4H-SiC, substitutional Ge impurity at the C site, 4H polytype, hexagonal (h) C site, charge +1, 1 unpaired electron by HSE06 hybrid DFT (remark: rough, as its electronic state depends on the k-points; the force constants are rough) => spring constant for stretching between germanium and the closest silicon atom 17.4 eV/Å², bond-stretching force constant between germanium and its 2nd closest silicon atom 13.8 eV/Å², k$_{stretch}$(Ge–Si) for the 3rd–4th nearest Si 12.7 eV/Å²